Crystal & Space group & Case & Method & Remark & Energy of substitution [eV] \\
\hline
CaMgIn & I4/mmm & Ag replacing Mg (Ag_Mg), 1 in 10 & SevenNet-0 (machine-learned potential) & - & -0.16 \\
AuCu2In & I-4m2 & Pt substituting for Au, 1 in 9 & PBEsol & - & -0.57 \\
SrAu8Ag3 & Cm & Zn substituting for Ag (next to 3 Ag, 12 Au and 1 Sr), 1 in 9 & MACE-MPA-0 (machine-learned potential) & - & 0.04 \\
β-HgS & F-43m & Re substituting for Hg, 1 in 16 & LDA & doubtful: it includes the strain energy of another functional's geometry & 2.27 \\
Fe5Si3 & P63/mcm & Li substituting for Si, 1 in 12 & r2SCAN & doubtful: the reference from which the result counts may be unsound & 1.56 \\
AlN & F-43m & Au substituting for Al, 1 in 16 & PBEsol & - & 7.66 \\
NbV2Ga2 & P4/mbm & Fe replacing vanadium (Fe_V), 1 in 12 & r2SCAN & doubtful: it includes the strain energy of another functional's geometry & 0.94 \\
ScIn2AlN4 & P2/m & C replacing N (C_N) (next to 2 Al, 3 In and 1 Sc), 1 in 16 & SevenNet-0 (machine-learned potential) & - & 1.53 \\
HfGeO4 & I41/a & La substituting for Hf, 1 in 4 & SevenNet-l3i5 (machine-learned potential) & - & 2.90 \\
Cu2Ga2SeTe3 & C2 & Pb replacing Ga (Pb_Ga), 1 in 8 & r2SCAN & - & 1.19 \\
L12 MnNi3 & - & Zn replacing Mn (Zn_Mn), 1 in 8 & HSE06 & doubtful: it includes the strain energy of another functional's geometry & 0.57 \\
InGa5S6 & P3m1 & Sn substituting for In, 1 in 4 & r²SCAN+rVV10 & - & 1.69 \\
Ti3AlC & R-3m & S replacing C (S_C), 1 in 7 & r2SCAN & - & 0.87 \\
L12 PtNi3 & Pm-3m & Au substituting for Ni, 1 in 24 & LDA & doubtful: it includes the strain energy of another functional's geometry & 0.67 \\
zircon (ZrSiO4) & - & W replacing Si (W_Si), 1 in 6 & PBEsol & doubtful: two programs disagree under PBEsol & 6.37 \\
NiCu8 & I4/mmm & Li replacing Cu (Li_Cu) (next to 10 Cu and 2 Ni), 1 in 24 & PBEsol & - & -0.04 \\
Ru3PtAl4 & Pmmm & Ge replacing Al (Ge_Al) (next to 6 Al, 2 Pt and 6 Ru), 1 in 16 & r²SCAN+D3(BJ)-ATM+SOC & doubtful: it includes the strain energy of another functional's geometry & 0.84 \\
Pt3Al & I4/mcm & Sb replacing Pt (Sb_Pt) (site 1 of 2), 1 in 24 & PBEsol & - & 0.38 \\
BaYAgTe3 & Cmcm & Sr replacing Ba (Sr_Ba), 1 in 6 & rSCAN & doubtful: it includes the strain energy of another functional's geometry & 0.46 \\
YB4 (yttrium tetraboride) & P4/mbm & Sr replacing Y (Sr_Y), 1 in 8 & HSE06 & - & 1.77 \\
Ta3Ir5 & Cmmm & Ag replacing Ir (Ag_Ir) (site 1 of 3), 1 in 20 & r2SCAN & - & 1.99 \\
In2Al2PAs3 & Amm2 & Sn replacing As (Sn_As) (site 1 of 2), 1 in 12 & PBEsol & - & 1.80 \\
Ni3Ga7 & Im-3m & Fe replacing Ni (Fe_Ni), 1 in 12 & PBEsol & - & 1.14 \\
Co3GaC & Pm-3m & Ge replacing Ga (Ge_Ga), 1 in 7 & r2SCAN & - & 0.70 \\